When gaseous HfCl(NH3) (name: amminechlorohafnium) is calculated with ωB97X-D3(BJ), the Hf Hirshfeld charge is 0.02 e, the Cl Hirshfeld charge is -0.27 e, the Hirshfeld ligand charge q(NH₃) is 0.25 e, the Hirshfeld spin density on Hf is 0.99, the Hirshfeld spin density on Cl is 0.01 and the Hirshfeld spin population on coordinated ammonia is 0.00.
When the adsorption system BHOC(CF3)(CHC(CF3)(O)) on ruthenium (0001) is calculated with rev-vdW-DF2 (remark: some starts fell apart, so it may be short-lived), the longest intra-adsorbate O-C bond length is 1.43 angstrom, the longest C–C bond in the adsorbed species is 1.53 angstrom and the longest intra-adsorbate C-F bond length is 1.37 angstrom.
When gaseous ZnH(NH2) (name: amidohydridozinc) is calculated with ωB97X-D3(BJ), the Zn Hirshfeld charge is 0.43 e, the Hirshfeld charge of the lone H atom attached to the central Zn atom is -0.16 e and the stockholder (Hirshfeld) charge on the amido ligand is -0.27 e.
When interstitial Co in α-Ga2O3 (R-3c) is calculated with HSE06 (remark: a lower state may be missing; less sure for a partly filled d or f shell; the host's gap may be too narrow; this method missed its lab check), the charge-state transition level (3+/2+) referenced to the VBM is 2.07 eV, the charge-state transition level (3+/2+) under the CBM is 2.57 eV, the charge-state transition level (2+/+) referenced to the VBM is 3.70 eV and the charge-state transition level (2+/+) under the CBM is 0.94 eV.